PdCeSb in P6_3/mmc by DFT-HSE06 → net magnetic moment μ 0.34 μB per atom; vs expt.: PdCeSb (hexagonal): saturation moment per atom 0.4 μB (4.2 K, magnetization isotherm)
Ca2MnO2Cl2 in I4/mmm by r2SCAN+rVV10 → net magnetic moment μ 0.70 μB per atom
VClBr3 in Pmn2_1 by PBEsol+SOC → net magnetic moment μ 0.20 μB per atom
Fe3LaSr2O9 in P-3m1 by vdW-DF-C09 → net magnetic moment μ 0.66 μB per atom